Computed values

Crystal & Space group & Case & Theory & Remark & Result \\
\hline
Ba3Au2Ge4 & - & (001) film, about 9 Å thick (on the ordered crystal's own axes) & PBEsol & - & DOS within ~0.2 eV of E$_{F}$ 0.707 states/eV per atom \\
CaCuIn(10-10) surface & P-62m & 12.7 Å film & LDA & - & DOS within ~0.2 eV of E$_{F}$ 0.594 states/eV per atom \\
Sc3RuPt2 & P4/mmm & (110) surface, 9.3 Å film & r2SCAN & doubtful & DOS within ~0.2 eV of E$_{F}$ 0.473 states/eV per atom \\
Pd6SiSb2 & P-62m & - & r²SCAN+SOC & - & DOS within ~0.2 eV of E$_{F}$ 0.397 states/eV per atom \\
Rh$_{6}$NiAl$_{5}$(010) surface & Cmmm & 6.3 Å film & PBEsol & - & DOS within ~0.2 eV of E$_{F}$ 0.769 states/eV per atom; electron spin polarization in an energy window around E$_{F}$ -22.42 %; largest local spin magnetic moment μ$_{spin}$ 0.635 μ_B \\
Mg$_{2}$ZrTi(110) surface & P4mm & 10.5 Å film & HSE06 & - & DOS within ~0.2 eV of E$_{F}$ 0.819 states/eV per atom \\
V2MoCr & Fm-3m & (110) surface, 8.4 Å film & PBEsol & - & DOS within ~0.2 eV of E$_{F}$ 1.092 states/eV per atom \\
Sr$_{2}$Ag(101) surface & I4/mcm & 10.5 Å film & r²SCAN+SOC & - & DOS within ~0.2 eV of E$_{F}$ 0.869 states/eV per atom \\
Ti3SnC & P4/mbm & (100) surface, 11.8 Å film & PBEsol & - & DOS within ~0.2 eV of E$_{F}$ 1.019 states/eV per atom \\
Fe$_{3}$Ga & - & thin (10-10)-oriented layer, about 13 Å thick, with Ti for the outermost Fe & r2SCAN & doubtful & DOS within ~0.2 eV of E$_{F}$ 0.677 states/eV per atom; electron spin polarization in an energy window around E$_{F}$ -50.69 %; largest local spin magnetic moment μ$_{spin}$ 2.761 μ_B \\
RhNiCuGa(110) surface & F-43m & 6.1 Å film & PBEsol & - & DOS within ~0.2 eV of E$_{F}$ 0.956 states/eV per atom \\
Y$_{2}$RuNi & Fm-3m & - & r2SCAN & - & DOS within ~0.2 eV of E$_{F}$ 0.533 states/eV per atom; average Fermi velocity 4.180 10⁵ m/s \\
Sc$_{2}$IrPt(110) surface & P4/mmm & 6.8 Å film & HISS & doubtful & DOS within ~0.2 eV of E$_{F}$ 0.494 states/eV per atom \\
Nb3Ru & - & (010) film, about 9 Å thick ({110} on the underlying cubic axes), with Mo for the outermost Nb & PBEsol & doubtful & DOS within ~0.2 eV of E$_{F}$ 1.045 states/eV per atom \\
Zr$_{4}$SiC$_{2}$P(11-20) surface & P-6m2 & 5.0 Å film & HSE06 & - & DOS within ~0.2 eV of E$_{F}$ 0.257 states/eV per atom \\
Ta$_{3}$W$_{2}$Mo(010) surface & Cmmm & 13.6 Å film & HSE06 & - & DOS within ~0.2 eV of E$_{F}$ 0.657 states/eV per atom \\